Q: What does DFT-PBEsol give for a (100) slab of orthorhombic PtNiGe (space group Pmmn) (4.2-Å-thick slab)?
A: The nearest-neighbor distance averaged over all atoms is 2.358 Å, the slab thickness between the outermost nuclei is 3.337 Å and the shortest nearest-neighbor distance is 2.296 Å.

Task: estimate the DFT-PBE result for cubic Rb2CrF6 (space group Fm-3m).
Answer: net spin moment 0.2 μ_B/atom

Q: What does DFT-PBEsol give for orthorhombic VSnO4 (space group Cmmm)?
A: The volume is 11 A^3/atom.

Task: estimate the HSE06@PBE result for a (101) slab of tetragonal bismuth oxyselenide (space group I4/mmm) (7.5-Å-thick slab).
Answer: ionization energy 5.4 eV
Measurements on Bi2O2Se (I4/mmm) find an ionisation energy of 5.1 eV (n-type, valence band level).

Task: estimate the DFT-PBE result for a (10-11) slab of corundum-type diindium trioxide (9.2-Å-thick slab).
Answer: nearest-neighbor distance averaged over all atoms 2.085 Å, slab thickness between the outermost nuclei 8.923 Å and shortest nearest-neighbor distance 2.009 Å

Task: estimate the DFT-PBEsol result for the (110) surface of fluorite SrF2 (space group Fm-3m) (12.0 Å film).
Answer: conduction band minimum below the vacuum level 0.8 eV

Task: estimate the TPSS result for the (001) surface of KF (space group Fm-3m) (13.5 Å film) (remark: doubtful: it includes the strain energy of another functional's geometry).
Answer: surface formation energy 0.2 J m⁻²

Task: estimate the DFT-r2SCAN result for monoclinic WGeSn (space group C2/m).
Answer: density of states N(E) averaged over approximately EF ± 0.2 eV 0.266 states/eV per atom

Q: What does PBE+U give for a (110) slab of cubic Cu4OS (space group P-43m) (6.4-Å-thick slab)?
A: The surface formation energy is 0.6 J m⁻².

Task: estimate the PBE+D3(BJ) result for an atomically thin sheet of Janus SnSSe (space group P3m1) (1 monolayer).
Answer: calculated direct band gap 1.396 eV

Task: estimate the DFT-PBEsol result for a (010) slab of orthorhombic Ta2VW3 (space group Cmmm) (4.5-Å-thick slab).
Answer: nearest-neighbor distance averaged over all atoms 2.622 Å, slab thickness between the outermost nuclei 2.267 Å and shortest nearest-neighbor distance 2.513 Å

Task: estimate the PBE+D3(BJ) result for triclinic MoTe4Br (space group P-1).
Answer: lattice parameter a 6.792 Å, b lattice parameter 7.685 Å and unit-cell edge length c 7.689 Å

Q: What does DFT-PBEsol give for cubic La3GaBr3 (space group Pm-3m)?
A: The density of states N(E) averaged over approximately EF ± 0.4 eV is 0.351 states/eV per atom.

Q: What does DFT-PBEsol give for As substituting for S in a sheet of GaSBr (As doping level: 8.33%) (remark: doubtful)?
A: The work function is 6.0 eV.

Q: What does DFT-HSE06 give for the (100) surface of monoclinic AlNbO4 (space group C2/m) (5.8 Å film)?
A: The calculated band gap is 5.2 eV.

Q: What does DFT (LDA) give for tetragonal Cu2AlBSe4 (space group I-4)?
A: The E_f is -0.4 eV/atom.